Al(Me-amd) adsorbed on Al/Cu-terminated θ-CuAl2(101), Me-amd: N,N'-dimethylacetamidinate
functional: rev-vdW-DF2
nearest surface Cu distance from adsorbate Al: 2.52 Å
shortest Al_ads–Al_surf distance: 2.73 Å
nearest surface Al distance from adsorbate N: 1.96 Å
length of the Al–N bond in the adsorbed state: 1.92 Å
r_max(C–N), adsorbate-internal bonds: 1.47 Å
d(C–C) in the adsorbate: 1.50 Å

AlMe2(O-i-Pr) on the bare Cu(100) surface, coverage 0.99 per nm², intact
functional: rev-vdW-DF2
minimum Al-Cu distance between adsorbate Al and surface Cu: 2.63 Å